{"compound": "baddeleyite (ZrO2)", "system": "O interstitial next to O-site Cl, charge -2, spin 1/2, on the O site with 3 Zr at a mean 2.09 Å, about C1 symmetry, nucleus: Zr with 6 O at 2.11 to 2.28 Å and 1 Cl at 2.48 Å, with the most spin", "method": "DD-PBE0 on HSE06 geometries", "remark": "hardly checked against measurements for such a metal; the orbital term is left out, and may be large; the isotropic part lacks core polarization", "axial ⁹¹Zr hyperfine coupling b (A∥ = a + 2b) [MHz]": 11.1}